First-principles data

tetragonal Co$_{2}$Ni$_{2}$GeSi in P4mm, tetragonal by r²SCAN (remark: doubtful: the result may have an error that comes from the set-up or the analysis) → lowest optical phonon at the zone centre (negative if imaginary) -362.6 cm⁻¹